Simulation summary

| compound | symmetry | theory | remark | formation energy per atom [eV/atom] |
|---|---|---|---|---|
| NiFeSe2 | No. 115 | rev-vdW-DF2 | not the ground state | -0.3 |
| Co3IrSi8 | C2/m | PBEsol | - | -0.6 |
| RbNaSe | No. 63 | MACE-MPA-0 (machine-learned potential) | - | -0.9 |
| Ta4CN3 | No. 164 | PBEsol | - | -1.0 |
| ordered MgTe0.25Se0.75 | No. 215 | PET-OMAD-S (machine-learned potential) | - | -1.1 |
| MgGeSb2 | No. 33 | PET-OMat-S (machine-learned potential) | - | -0.1 |
| In2CuSn | No. 156 | PET-OMat-S (machine-learned potential) | doubtful: it relaxed to a cell whose proportions differ from the given one's by over 8% | 0.1 |
| TaNbW2S8 | No. 25 | SevenNet-0 (machine-learned potential) | doubtful: it includes the strain energy of another functional's geometry | -0.9 |
| NbSi4C5 | P3m1 | PBE | - | -0.1 |
| PtIr3Sn4 | R3 | PBEsol | - | -0.1 |
| Ti2TaWCo8 | P3m1 | PBE+rVV10L | doubtful: it includes the strain energy of another functional's geometry | -0.2 |
| Sr2TiSnO6 | I4/m | SevenNet-l3i5+D3(BJ) (machine-learned potential) | - | -2.8 |